Computed values

r2SCAN+rVV10 gives cubic RbAcTe2 [Fm-3m, #225] a total magnetic moment per atom of 0.0 μ_B/atom.
r2SCAN+rVV10 predicts that monoclinic Zn5CN2 [P21, #4] has a total magnetic moment per atom of 0.0 μ_B/atom.
r2SCAN predicts that BaAlSn3 [P2/m] has a total magnetic moment per atom of 0.0 μ_B/atom.
r2SCAN predicts that orthorhombic YMgCo2 [Pmma, #51] has a total magnetic moment per atom of 0.8 μ_B/atom.